compound  symmetry  functional  result
MnFeSSe  R3m, No. 160  DFT (PBEsol)  lattice constant a 3.482 Å; lattice constant c 16.42 Å; density 6.407 g/cm³; mean distance to the nearest neighbour 2.337 Å; shortest distance between two atoms 2.179 Å
CuBa2HgO4  P4/mmm, No. 123  DFT-LDA  density of states within about 0.4 eV of the Fermi level 0.119 states/eV per atom